As<sub>2</sub>Ba<sub>2</sub>In<sub>2</sub>P<sub>2</sub>Sr (Cm) by PBEsol -> formation energy from the elements -0.8 eV/atom